harmonic transition-state theory on RPBE//rev-vdW-DF2 predicts that the elementary step CH2CHC* + * → CHCHC* + H* on Mo(110) has a log10 of the forward rate coefficient in s⁻¹ at 200 °C of 9.8, a log10 of the forward rate coefficient in s⁻¹ at 300 °C of 10.4, a log10 of the forward rate coefficient in s⁻¹ at 400 °C of 10.9 and a 300 °C reverse rate constant per site at unit coverages, log10(k/s⁻¹) of 5.8.

harmonic transition-state theory on optB88-vdW//rev-vdW-DF2 predicts that the elementary step CH2CHO* + * → CH2CO* + H* on Cu(111) (remark: the same calculation in rev-vdW-DF2 missed its lab check on barriers) has a log10 of the forward rate coefficient in s⁻¹ at 200 °C of 3.9, a log10 of the forward rate coefficient in s⁻¹ at 300 °C of 5.7, a log10 of the forward rate coefficient in s⁻¹ at 400 °C of 7.0 and a 300 °C reverse rate constant per site at unit coverages, log10(k/s⁻¹) of 9.3.

harmonic transition-state theory on RPBE//rev-vdW-DF2 gives the reaction IrCp(CO)2* → Ir(CO)2* + (Cp)* on Ir(111) a log10 of the forward rate coefficient in s⁻¹ at 200 °C of 8.7, a log10 of the forward rate coefficient in s⁻¹ at 300 °C of 9.5, a log10 of the forward rate coefficient in s⁻¹ at 400 °C of 10.0, a 300 °C reverse rate constant per site at unit coverages, log10(k/s⁻¹) of 4.7 and a log10 of the reactive sticking coefficient at 300 °C of 0.0.

harmonic transition-state theory on r2SCAN+rVV10//rev-vdW-DF2 predicts that CHNH2* → NH2* + CH* on Si-terminated tetragonal WSi2(112) (remark: the same calculation in rev-vdW-DF2 missed its lab check on barriers; the surface itself rearranges) has a log10 of the forward rate coefficient in s⁻¹ at 200 °C of 6.7, a log10 of the forward rate coefficient in s⁻¹ at 300 °C of 7.8, a log10 of the forward rate coefficient in s⁻¹ at 400 °C of 8.5 and a 300 °C reverse rate constant per site at unit coverages, log10(k/s⁻¹) of -7.5.

harmonic transition-state theory on RPBE//rev-vdW-DF2 gives the dissociation of HCN* into CH* and N* on the Si-terminated (112) surface of tetragonal MoSi2 precovered with 16.9 Si/nm² (supercell area of 1.24 nm²) (remark: the surface itself rearranges; the layer rearranges into a lower form than its reference; the layer has a lower arrangement that the search missed; the barrier may be too high, as the path starts above the reactants' lowest state; counts from the reactant's rearranged layer; the top may be too high, as its layer is in a higher form than the reactant's) a log10 of the forward rate coefficient in s⁻¹ at 200 °C of -0.9, a log10 of the forward rate coefficient in s⁻¹ at 300 °C of 1.5, a log10 of the forward rate coefficient in s⁻¹ at 400 °C of 3.1 and a 300 °C reverse rate constant per site at unit coverages, log10(k/s⁻¹) of 0.3.

harmonic transition-state theory on rev-vdW-DF2 predicts that the reaction Ni(dmap)2* + O* → Ni(CH3N(CH2)CH2CH(CH3)O)(dmap)* + OH* on Ni(111) (dmap: 1-dimethylamino-2-propoxide) (remark: this method missed its lab check on barriers) has a log10 k_fwd (s⁻¹ per site, unit coverages) at 200 °C of -0.3, a log10 k_fwd (s⁻¹ per site, unit coverages) at 300 °C of 1.9, a log10 k_fwd (s⁻¹ per site, unit coverages) at 400 °C of 3.6 and a 300 °C reverse rate constant per site at unit coverages, log10(k/s⁻¹) of 0.2.

harmonic transition-state theory on RPBE//rev-vdW-DF2 predicts that the step in which adsorbed CHCCHCCHCHO and adsorbed O react to give adsorbed CHCCHCCHCO and adsorbed OH on Ru(0001) has a log10 k_fwd (s⁻¹ per site, unit coverages) at 200 °C of -1.7, a log10 k_fwd (s⁻¹ per site, unit coverages) at 300 °C of 1.0, a log10 k_fwd (s⁻¹ per site, unit coverages) at 400 °C of 2.9 and a 300 °C reverse rate constant per site at unit coverages, log10(k/s⁻¹) of 2.7.

harmonic transition-state theory on r2SCAN+rVV10//rev-vdW-DF2 predicts that the reaction C2H5* → CH3* + CH2* on Ni/Si-terminated NiSi(010) (axes b < a < c) (remark: the same calculation in rev-vdW-DF2 missed its lab check on barriers) has a log10 of the forward rate coefficient in s⁻¹ at 200 °C of -10.6, a log10 of the forward rate coefficient in s⁻¹ at 300 °C of -6.5, a log10 of the forward rate coefficient in s⁻¹ at 400 °C of -3.7 and a 300 °C reverse rate constant per site at unit coverages, log10(k/s⁻¹) of -11.9.

harmonic transition-state theory on RPBE//rev-vdW-DF2 predicts that the reaction Mo(NH)Br* → MoNBr* + H* on Mo/N-terminated β-Mo2N(001) has a log10 of the forward rate coefficient in s⁻¹ at 200 °C of 3.4, a log10 of the forward rate coefficient in s⁻¹ at 300 °C of 5.0, a log10 of the forward rate coefficient in s⁻¹ at 400 °C of 6.2 and a 300 °C reverse rate constant per site at unit coverages, log10(k/s⁻¹) of 3.8.

harmonic transition-state theory on RPBE//rev-vdW-DF2 gives the reaction Al(CH3)* → Al* + CH3* on Co(0001) a log10 of the forward rate coefficient in s⁻¹ at 200 °C of -5.3, a log10 of the forward rate coefficient in s⁻¹ at 300 °C of -2.4, a log10 of the forward rate coefficient in s⁻¹ at 400 °C of -0.3 and a 300 °C reverse rate constant per site at unit coverages, log10(k/s⁻¹) of 8.2.

harmonic transition-state theory on rev-vdW-DF2 gives the elementary step *Ti(NH3)Br3 → *Ti(HBr)(NH2)Br2 on the N/Ti-terminated (100) surface of TiN (remark: this method missed its lab check on barriers; further bonds break past the saddle) a log10 of the forward rate coefficient in s⁻¹ at 200 °C of -4.8, a log10 of the forward rate coefficient in s⁻¹ at 300 °C of -1.7, a log10 of the forward rate coefficient in s⁻¹ at 400 °C of 0.5 and a log10 kr (s⁻¹) for the reverse reaction at 300 °C of 8.0.

harmonic transition-state theory on r2SCAN+rVV10//rev-vdW-DF2 gives the elementary step CH2OH* + * → CHOH* + H* on RuAl(100) with Al termination (remark: the same calculation in rev-vdW-DF2 missed its lab check on barriers) a log10 of the forward rate coefficient in s⁻¹ at 200 °C of -6.3, a log10 of the forward rate coefficient in s⁻¹ at 300 °C of -2.9, a log10 of the forward rate coefficient in s⁻¹ at 400 °C of -0.5 and a 300 °C reverse rate constant per site at unit coverages, log10(k/s⁻¹) of 6.6.